According to r²SCAN+rVV10, a Ti3O (0001)/Al (111) junction has a work of separation of 3.62 J/m², a shortest distance across of 2.60 Å and a contact potential of 0.622 eV.